Fe3GaAl (space group R-3m)
functional: r2SCAN meta-GGA
formation enthalpy: -0.07 eV per atom

Li2Mg(SeO3)2 (space group P-3)
functional: r2SCAN+rVV10
formation enthalpy: -1.74 eV per atom

C6H10Cu2N20 (space group P21/c)
functional: r2SCAN+rVV10
formation enthalpy: 0.24 eV per atom

P2 S3 Sb1 Sc6 (space group C2/m)
functional: r2SCAN meta-GGA
formation enthalpy: -1.80 eV per atom

Na2Ni(CN)4·3H2O (space group P-1)
functional: r2SCAN+rVV10
formation enthalpy: -0.56 eV per atom

Cd3 Ge2 Pd1 Y3 (space group P-62m)
functional: r2SCAN meta-GGA
formation enthalpy: -0.77 eV per atom

Ni1 Rh1 Y6 (space group Pmc21)
functional: r2SCAN meta-GGA
formation enthalpy: -0.36 eV per atom

Ag8 Cl6 Te1 (space group R-3)
functional: r2SCAN meta-GGA
formation enthalpy: -0.51 eV per atom